First-principles data

Task: estimate the hybrid DFT (HSE06) result for sodium perrhenate (space group No. 88).
Answer: computed band gap 5.14 eV

Task: estimate the r²SCAN+U result for O9 V4 (space group No. 62) (remark: the magnetic order is undecided).
Answer: largest local moment 0.68 μB, volume magnetization μ0M 0.15 T, spin polarization ratio at the Fermi energy (absolute value) 100 % and magnetic energy difference ΔE = E_other − EFM (lowest-energy other order) 3 meV per magnetic atom

Q: What does DFT (r2SCAN) give for LiMnH3 (space group Pmmn)?
A: The modulus of rigidity is 38 GPa and the elastic modulus is 96 GPa.

Task: estimate the DFT (r2SCAN) result for Ba1 Ca1 Co1 N2 (space group No. 129).
Answer: largest local moment 2.07 μB, volume magnetization μ0M 0.00 T and magnetic energy difference ΔE = E_other − EFM (lowest-energy other order) -25 meV per magnetic atom

Q: What does hybrid DFT (HSE06) give for Cl6 Cs2 Cu1 Mn1 (space group No. 139)?
A: The computed band gap is 1.61 eV.

Q: What does hybrid DFT (HSE06) give for cesium hexachlorocerate(IV) (space group No. 164)?
A: The computed band gap is 3.21 eV.

Q: What does DFT (r2SCAN) give for Ge6 La5 (space group No. 65)?
A: The modulus of rigidity is 35.7 GPa and the elastic modulus is 91 GPa.

Q: What does DFT (r2SCAN) give for H7 Sc4 (space group No. 215)?
A: The average energy required to remove all H₂ is 2.25 eV per molecule and the theoretical gravimetric H₂ release capacity is 3.78 %.

Task: estimate the the RPA on formation and cohesion (on r²SCAN's orbitals) result for Ga1 La3 O6 (space group No. 36).
Answer: compound formation energy from RPA total energies -3.30 eV atom⁻¹

Task: estimate the DFT (r2SCAN) result for a Co2 S3 Sn3(101̄1) slab (space group No. 148) (no spin) (remark: may be polar).
Answer: surface formation energy 0.91 J/m2

Task: estimate the r²SCAN+rVV10 result for half-Heusler MgCuSb (space group No. 216).
Answer: computed band gap 0.00 eV

Q: What does diffusion Monte Carlo on cohesion (with LDA's fixed nodes, against r²SCAN) give for Al2 Be1 N4 Si1 (space group No. 7)?
A: The DMC correction to the cohesive energy is -0.01 eV atom⁻¹.

Q: What does DFT (r2SCAN) give for Fe1 Sc2 (space group No. 2)?
A: The atomic volume is 19.8 Å3/atom.

Task: estimate the r²SCAN+DMFT at 600 K with a fixed double counting, paramagnetic result for C2 Ti1 V2 (space group No. 71).
Answer: band gap of the paramagnetic state from DMFT 0.0 eV, DMFT quasiparticle mass enhancement m*/mb 1.18, maximum instantaneous local moment along a single axis (DMFT) 1.74 μB and largest long-lived local moment of the paramagnet along a single axis from dynamical mean-field theory 0.07 μB

Q: What does r²SCAN+rVV10 give for a calcium hydroxychloride(101̄1) slab (space group No. 186) (remark: perhaps lowered by a distortion)?
A: The surface formation energy is 0.70 J/m2.

Task: estimate the hybrid DFT (HSE06) result for O1 Sr2 Te1 (space group No. 129).
Answer: computed direct gap Eg^dir 2.84 eV, ρ_calc 4.87 g/cc and signed distance to the hull of all other phases (positive above) 0 meV/atom